Co5Ti (space group F-43m, no. 216) was studied in EAM (force field), where its volume equals 12.4 Å³ per atom. Within DFT (PBEsol), CdGa4Bi4Se (space group R3m) (at 6 GPa) is found to have a volume of 27.9 Å³ per atom. Within rev-vdW-DF2, Bi4STe5 (space group Cm, no. 8) (sheared by +0.75% between the [010] and [001] axes) is found to have an electron band mass of 0.14 m_0. CrAs2Se6 (space group R3, no. 146) (at the lattice parameters of CrP2Se6) was studied in rev-vdW-DF2, where its magnetic moment per atom equals 0.24 Bohr magnetons per atom. C2H6IAs (space group Pbca, no. 61) was studied in DFT (LDA) (remark: doubtful: it includes the strain energy of another functional's geometry), where its formation energy per atom equals -0.21 eV atom⁻¹. Within PBEsol+SOC, PdPtCoFe (space group Pmmm, no. 47) is found to have a near-Fermi-level density of states (DOS, window half-width ≈ 0.2 eV) of 0.747 states/eV per atom, a maximum site-projected spin moment of 2.970 Bohr magnetons and a largest magnitude of the atomic orbital moment μL of 0.091 Bohr magnetons. Within DFT (LDA), Cd5S3Te2 (space group Imm2, no. 44) (+1.5% (010) biaxial strain) is found to have a calculated direct gap Eg,dir of 0.172 eV. AlCoPt (space group P63/mmc, no. 194) was studied in DFT (r2SCAN) (remark: doubtful), where its formation energy per atom equals -0.49 eV atom⁻¹.